First-principles data

- Cu3WSe5 [P312, no. 149]: r2SCAN+rVV10 atomic volume 20.6 Å³/atom
- AlSi [P21/m, no. 11]: r2SCAN atomic volume 18.9 Å³/atom
- Li3IrO3 [Immm]: r2SCAN atomic volume 9.8 Å³/atom
- Nb2FeC [P63/mmc, no. 194]: PBEsol (remark: the magnetic order is undecided) magnetic moment per atom 0.00 Bohr magnetons per atom